Computed values

With r2SCAN, we obtain for Pa2SnN2 (I4/mmm) a bulk modulus B of 113 GPa.